crystal; space group; system; functional; remark; result
Ba₂CuO₈P₂(001); No. 12; 19.8-Å-thick slab; HSE; not the ground state; VBM depth below vacuum 6.67 eV
F₆RaSr₂(100); No. 139; 8.4-Å-thick slab; HSE; -; γ_surf 0.45 J/m^2